Formula, Space group, Theory, Volume per atom [Å³ per atom]
monoclinic Co1 Ge2 Y2, C2/m, r2SCAN meta-GGA, 19.8
tetragonal Cs2 Li2 Se1 Te1, P4mm, r²SCAN+rVV10, 31.3